| crystal | theory | remark | Δ_rH(298 K) [eV] |
|---|---|---|---|
| reaction Ru(C2H5)Cp(CO)2(g) + 2 CH3CH(CH3)OH(g) → Ru(s) + 2 CH3C(CH2)OH(g) + 7/2 C2H4(g) + 2 CO(g) | CCSD(T) with measured sublimation enthalpies | - | 4.07 |
| MoF6(g) + 3 HCHO(g) → Mo(s) + 3 CO(g) + 6 HF(g) | ωB97M(2) with measured sublimation enthalpies | the same calculation in ωB97M-V missed its lab check | -0.22 |